When holes in Ruddlesden–Popper NaPrTiO4 is calculated with r2SCAN + SOC, the thermopower at 600 K for a doping level of 1e+18 cm⁻³ is 837 μV K⁻¹, the thermopower at 600 K for a doping level of 1e+19 cm⁻³ is 638 μV K⁻¹, the thermopower at 600 K for a doping level of 1e+20 cm⁻³ is 440 μV K⁻¹ and the thermopower at 600 K for a doping level of 1e+21 cm⁻³ is 244 μV K⁻¹.
We ran r2SCAN and HSE06 on hexagonal Er3NiGaS7 (P63, No. 173) and found that its maximum polar LO phonon wavenumber is 409 cm⁻¹.